Computed values

Formula & Space group & Case & Method & Remark & Result \\
\hline
SiFCH3* → SiCH3* + F* on Pt(111) & - & - & RPBE//rev-vdW-DF2 & the top lies below the separated reactants or products & activation barrier from the adsorbed reactant 1.49 eV \\
gaseous BPhCl2 & - & name: dichloro(phenyl)borane & ωB97X-D3(BJ) & - & B-C distance (center to ligand) 1.548 Å; B-Cl distance (center to ligand) 1.755 Å; C-B-Cl angle 122 degrees; Cl-B-Cl angle 117 degrees \\
diamond cubic Si & Fd-3m & substitutional Pt complexed with substitutional Zn, charge -1, spin 1/2, about Cs symmetry, nucleus: Si with 1 Pt at 2.34 Å and 3 Si at 2.35 to 2.36 Å, 2.34 Å from the atom with the most spin & DD-PBE0 on HSE06 geometries & sensitive to the k-mesh; rough, as it's sensitive to the k-mesh; the isotropic part lacks core polarization & isotropic ²⁹Si hyperfine coupling a -74.0 MHz; axial ²⁹Si hyperfine coupling b (A∥ = a + 2b) -19.7 MHz \\
one adsorbed Ti atom on an Rh(100) substrate & - & - & transition-state theory on r2SCAN+rVV10 & this method missed its lab check on barriers; the program warned about an electronic state & rate per path of hopping in the easiest direction (25 °C) 1.9 s⁻¹; rate per path of hopping in the easiest direction (100 °C) 510 s⁻¹; rate per path of hopping in the easiest direction (250 °C) 300000 s⁻¹; rate per path of hopping in the easiest direction (400 °C) 1e+07 s⁻¹ \\
α-cristobalite SiO$_2$(101) with a single-silanol density of 4.9 nm⁻² & - & band of the O-H stretch of hydrogen-bonded OH bonded to Si (the higher in wavenumber of 2 such; one mode per cell) at the reacting site after the step Si-O-H* + HfCl4 → Si-O-HfCl3* + HCl (earlier: SiCl4 binds at O-H and loses Cl as HCl, then H2O replaces the grafted group's Cl with OH, releasing HCl (three times)), in-plane cell area of 1.6 nm² & DFT (PBEsol) & not checked against measurements; the product may have lower forms; rough, from few k-points & infrared intensity (per cell, summed over both in-plane directions) 1100 km/mol \\
[M − C3H7]⁺ formation by electron-impact dissociative ionization of gas-phase M = Nb(i-C3H7)Cl$_4$, e⁻ + M → NbCl$_4$⁺ + •CH(CH3)2 + 2 e⁻ & - & - & B2GP-PLYP-D3(BJ)//ωB97X-D3(BJ) & not checked against measurements & thermochemical threshold energy at 0 K 9.19 eV \\
Ru(0001) with 1 ML of H in fcc sites & - & Si atom (bonded to 4 H, and to 3 Ru of the surface) of intact adsorbed SiH3, coverage 0.99 × 10¹⁴ cm⁻² & r2SCAN ΔSCF on r2SCAN+rVV10 geometries & its lab check passed, but had no case like this; a bond of the surface opens & core-level Si 2p3/2 binding energy (from the Fermi level, calibrated to one measured line) 99.98 eV \\
hexagonal La$_2$O$_3$ & P-3m1 & La-site Cu, spin-polarized, total moment 1 μB at charge state +1 and 0 μB at charge state 0 & r2SCAN + one-dimensional multiphonon theory with HSE06 coupling & it has rearranged away from the named sites; the same atoms are lower as another defect; the host also self-traps holes; from an extrapolated curve; such values missed their lab check badly, and real capture can be far faster & direct multiphonon capture cross-section at 300 K (hole capture at charge 0) 8e-17 cm² \\
reaction Mo((CH3)3CN)2(N(CH3)2)2* → Mo(CH3C(CH2)(CH3)N)((CH3)3CN)(N(CH3)2)2* + H* on Si-terminated tetragonal MoSi2(112) precovered with 4.8 CH3 per nm² & - & in-plane cell area 1.65 nm² & RPBE//rev-vdW-DF2 & the surface itself rearranges; the layer rearranges into a higher form than its reference, and a lower one may exist; the reactant is unbound in this method, so this means little & activation barrier from the adsorbed reactant 6.56 eV \\
zinc-blende GaAs & F-43m & interstitial Ta, charge +2, spin 3/2, about Td symmetry, nucleus: Ta with 4 Ga at 2.67 to 2.68 Å and 6 As at 2.84 Å, part of the defect and with the most spin & r2SCAN on HSE06 geometries & - & net spin on the atom (in its Voronoi cell) 1.782 electrons \\
2H-WSe2 (P63/mmc) with P on 1% of the Se sites (3.2×10²⁰ cm⁻³) & - & bulk layered crystal, periodic array of neutral dopants, at the undoped r2SCAN+rVV10 lattice, no spin-orbit coupling & r2SCAN on r2SCAN+rVV10 geometries & not checked against measurements & energy of the conduction valley at 0.25 of the way from K to H relative to the band edge (undoped host) 0.255 eV; change on doping in the energy of the conduction valley at 0.25 of the way from K to H relative to the band edge -0.005 eV; depth of the valence valley at K below the valence band edge (undoped host) 0.225 eV; change on doping in the depth of the valence valley at K below the valence band edge 0.026 eV \\
diamond-cubic Ge & Fd-3m & C–vacancy pair, at the measured lattice, charge -1, spin 1/2, about Cs symmetry, nucleus: Ge with 4 Ge at 2.45 to 2.46 Å, 5.81 Å from the atom with the most spin & hybrid DFT (HSE06) & sensitive to the k-mesh & net spin on the atom (in its Voronoi cell) 0.013 electrons; net s spin on the atom (in its PAW sphere) 0.001 electrons; net p spin on the atom (in its PAW sphere) 0.007 electrons \\
amorphous InGaZnO4 with 6.9 OH per nm² & - & reaction O-H* + ZrCl4 → O-ZrCl3* + HCl (first ligand exchange), 1.16 nm² cell & r2SCAN+rVV10 & one patch of a glass that a learned potential made & highest occupied level of the slab (before the step, relative to vacuum) -5.86 eV; lowest unoccupied level of the slab (before the step, relative to vacuum) -3.99 eV \\
the reaction CH3CH2I* → C2H5* + I* on Ir(111) precovered with 7.8 CO per nm² & - & 1.03 nm² cell & rev-vdW-DF2 & this method missed its lab check on clean surfaces' barriers; the barrier may be too high, as the path starts above the reactants' lowest state; the layer rearranges into a higher form than its reference, and a lower one may exist; any barrier to entering the layer is left out; further bonds break past the saddle & energy of the transition state relative to the gas-phase reactant 0.00 eV \\
an O vacancy near the interface of amorphous SiO2 on amorphous InGaZnO4 (model 2) & - & 6.4 Å into the amorphous InGaZnO4 from interface 2, total charge 0, reaction: the O vacancy + H2 → 2 H on its cations & r2SCAN+rVV10 & one path at one site in one model; HSE06 and r2SCAN have different tops; not checked against measurements & energy of the transition state relative to the neutral site alone and H2 in the gas 1.56 eV \\
amorphous In-Ga-Zn oxide (In:Ga:Zn = 2:3:1) & - & O atom (bonded to 1 In, 2 Ga and 1 Zn; to 1 In and 3 Ga without the defect; 2.70 Å from the defect) at interstitial H (charge -1; as a hydroxyl; nearest metals In at 2.6 Å, Ga at 2.8 Å, In at 2.9 Å, Ga at 3.0 Å and In at 3.1 Å) & LAK on r2SCAN geometries & such values missed their lab check; a learned potential made the glass; metals trap two of the electrons, and in HSE06 such forms are almost never as stable as charge +1; includes a lasting rearrangement of the glass & quadrupole coupling C_Q of ¹⁷O 5.43 MHz \\
m-HfO$_2$(-111) + 0.8 HCl nm⁻² (added to the bare surface) & - & recoil ejection of HfCl from the surface, E$_{kick}$ = 22.91 eV away from the surface along its normal, on HfCl as a whole incl. bridging ligands, single run, 6 Hf-O and 2 Cl-Hf anchoring bonds, Hf 1.82 Å below the topmost atom, 1.31 nm² cell, 0 K & r2SCAN molecular dynamics & - & gain in potential energy (at 11.8 fs) 2.03 eV; gain in potential energy (at 23.8 fs) 4.57 eV; gain in potential energy (at 37.3 fs) 6.70 eV; gain in potential energy (at 52.3 fs) 8.83 eV; gain in potential energy (at 68.8 fs) 9.99 eV; gain in potential energy (at 88.3 fs) 11.69 eV \\
O interstitial near the m-HfO$_2$(001)/a-SiO$_2$ interface & - & 6.3 Å into the monoclinic HfO2 from interface 1, bonded to 3 Hf + 1 O at charge +2, bonded to 3 Hf at charge -2 & hybrid DFT (HSE06) & one site in one model; shallow levels aren't counted; the defect moves or rebonds away from this site; its depth differs with its charge & stable charge with the Fermi level at the VBM of monoclinic HfO2 2 e; stable charge with the Fermi level at the CBM of monoclinic HfO2 -2 e \\
indium zinc oxide (amorphous, 1 In per 2 Zn) & - & O atom (bonded to 2 In and 2 Zn; 3.41 Å from the defect) at an O vacancy with one H 2.9 Å away (charge -1; as H on metal; the missing O was bonded to 4 Zn; the metals nearest to the vacant site are Zn at 1.5 Å, Zn at 1.6 Å, Zn at 1.8 Å, Zn at 2.3 Å and Zn at 3.2 Å) & LAK on r2SCAN geometries & such values missed their lab check; a learned potential made the glass; it may ionize in a larger cell; metals trap two of the electrons, and in HSE06 such forms are almost never as stable as charge +1 & quadrupole coupling C_Q of ¹⁷O 1.71 MHz \\
m-ZrO$_2$(-111) fluorinated to 18.0 F per nm² & - & ligand transfer F* + SiCl3(CH3) → Cl* + SiFCl2(CH3), which hands Cl to a top Zr atom (originally bonded to 5 F and 3 O), surface area of 1.33 nm² per cell & transition-state theory on HSE06-D3(BJ)//r2SCAN+rVV10 & r2SCAN+rVV10 missed its lab check on barriers; a higher saddle may lie on the way; the starting site has a lower form; the surface is metastable, as it has a lower form & log10 of the rate of crossing the barrier in s⁻¹ (from the gas at 1 Torr, per free site, 150 °C) -3.6; log10 of the rate of crossing the barrier in s⁻¹ (from the gas at 1 Torr, per free site, 250 °C) -2.9; log10 of the rate of crossing the barrier in s⁻¹ (from the gas at 1 Torr, per free site, 350 °C) -2.3; log10 of the rate constant of crossing the barrier in s⁻¹ (from the adsorbed state, 150 °C) 0.7; log10 of the rate constant of crossing the barrier in s⁻¹ (from the adsorbed state, 250 °C) 2.8; log10 of the rate constant of crossing the barrier in s⁻¹ (from the adsorbed state, 350 °C) 4.2 \\
reaction MoCp2Cl2* → MoCpCl2* + (Cp)* on Mo(110) precovered with 6.8 Cl per nm² & - & in-plane cell area 1.75 nm² & harmonic transition-state theory on r2SCAN+rVV10//rev-vdW-DF2 & the same calculation in rev-vdW-DF2 missed its lab check on clean surfaces' barriers; an adsorbed state may be short-lived; the path may rise further; only an estimate, as no saddle converged; may be too fast, as any rise to the separated fragments isn't counted & log10 of the forward rate constant in s⁻¹ (200 °C) -1.7; log10 of the forward rate constant in s⁻¹ (300 °C) 0.8; log10 of the forward rate constant in s⁻¹ (400 °C) 2.5 \\
amorphous multicomponent oxide with In, Ga and Zn cations in a mole ratio of 3:1:2 & - & O atom (bonded to 3 In and 1 Zn; 3.34 Å from the defect) at an O vacancy (charge +2; the missing O was bonded to 2 In and 1 Zn; nearest metals Zn at 2.2 Å, In at 2.3 Å, In at 2.4 Å, Zn at 2.7 Å and In at 3.0 Å) & LAK on r2SCAN geometries & such values missed their lab check; a learned potential made the glass; includes a lasting rearrangement of the glass & quadrupole coupling C_Q of ¹⁷O -2.30 MHz \\
θ-Al2O3 & C2/m & vacancy of Al next to interstitial H, charge -1, spin 1/2, on the Al site with 4 O at a mean 1.77 Å, about Cs symmetry, nucleus: O with 2 Al at 1.89 to 1.90 Å, with the most spin & hybrid DFT (HSE06) & - & isotropic ¹⁷O hyperfine coupling a -49.1 MHz; axial ¹⁷O hyperfine coupling b (A∥ = a + 2b) -133 MHz; quadrupole coupling eQVzz/h of ¹⁷O -15.4 MHz; field-gradient asymmetry η 0.24; net spin on the atom (in its Voronoi cell) 0.899 electrons; net s spin on the atom (in its PAW sphere) 0.013 electrons \\
reaction Cu(Me-amd)* → Cu* + Me-amd* on Al-terminated θ-CuAl2(001) precovered with 21.9 Cu per nm² & - & 1.46 nm² cell, Me-amd: N,N'-dimethylacetamidinate & optB88-vdW//rev-vdW-DF2 & the same calculation in rev-vdW-DF2 missed its lab check on clean surfaces' barriers; the layer has a lower arrangement that the search missed; the barrier may be too high, as the path starts above the reactants' lowest state; the surface itself rearranges; counts from the reactant's rearranged layer; the top may be too high, as its layer is in a higher form than the reactant's; the layer is metastable; the clean surface was searched harder than the layer; the clean surface's value is doubtful & energy of the transition state less that on the clean surface, both relative to the gas 0.54 eV \\
bare (110) face of GaP & - & reaction Zn(C2H5)2(g) → ZnC2H5* + C2H5* (dissociative adsorption; ZnC2H5 goes to the P atom and C2H5 to the Ga atom) at two bonded surface atoms (bare Ga and bare P), in-plane supercell area of 1.25 nm² & r2SCAN+rVV10 & not checked against measurements & adsorption energy before reaction (negative if bound) -1.13 eV; reaction energy (from the separated reactants to the product) -1.79 eV \\
the gas-phase abstraction Ir(acac)3 + CH3 → Ir(CH3C(O)CHC(CH2)O)(acac)2 + CH4 & - & acac: acetylacetonate & ωB97X-D3(BJ) & - & reaction entropy at 298 K and 1 bar 1.6 J/(mol K); zero-point contribution to the reaction enthalpy 4.9 kJ/mol \\
indium gallium oxide (amorphous, 2 In per 1 Ga) & - & O atom (bonded to 4 In at 2.15 to 2.36 Å), quenched, defect-free, sample ID 4 & HSE06 on r2SCAN geometries & such values missed their lab check; a learned potential made the glass & quadrupole coupling C_Q of ¹⁷O 2.74 MHz \\
the gas-phase protolysis RuF5 + HN(CH3)2 → Ru(N(CH3)2)F4 + HF & - & - & r2SCAN-D4//ωB97X-D3(BJ) & the same calculation in ωB97M-V missed its lab check on activation energies; spin-contaminated & activation enthalpy at 298 K (from separated reactants, doublet path) -59.8 kJ/mol \\
La$_2$Si$_2$O$_7$ (amorphous) & - & reaction Si-O + HCl → Si-Cl + H-O of one molecule with one Si-O bond, at one 1.61 Å bond picked for a low transition state, with the attacked Si bonded to 4 O, and the leaving O to 1 Si and 2 La at angles of 99° and 109° to the bond, before the molecule comes & r2SCAN+rVV10 & a learned potential made the glass & Bader charge of the attacked Si 3.21 e; Bader charge of the leaving O -1.52 e \\
all-amorphous Al$_2$O$_3$-on-InGaZnO$_4$ stack & - & Ga atom (bonded to 4 O at 1.80 to 1.94 Å; bonded to the added O; 5.4 Å into the amorphous InGaZnO4 from the interface) at interstitial O (charge 0; 5.3 Å into the amorphous InGaZnO4 from the interface) in a stack & hybrid DFT (HSE06) & one small model of the interface; includes a wider rearrangement of the stack & intrinsic-atomic-orbital (IAO) charge of Ga (ground state) 1.11 e \\
gas-phase dissociation CoCp(thf) → CoCp + THF & - & thf: tetrahydrofuran & r2SCAN-D4//ωB97X-D3(BJ) & not checked against measurements & bond dissociation energy at 0 K 1.22 eV \\
the gas-phase dissociative ionization e⁻ + AsCl2(hmds) → AsCl2 + hmds⁺ (rearranged) + 2 e⁻ & - & hmds: bis(trimethylsilyl)amido & ωB97M-V//ωB97X-D3(BJ) & not checked against measurements & thermochemical threshold energy at 0 K 8.76 eV \\